Simulation summary

Within DFT (PBEsol), In₆SbAs₅ in P31m is found to have an energy of mixing ΔE_mix (reference states: InSb and InAs, both in space group P63mc) of 6.589 meV atom⁻¹.

In₃Sb₂As in Cmc2₁ was studied in HSEsol (remark: doubtful: it includes the strain energy of another functional's geometry), where its energy of mixing ΔE_mix (reference states: InSb and InAs, both in space group P63mc) equals 7.756 meV atom⁻¹.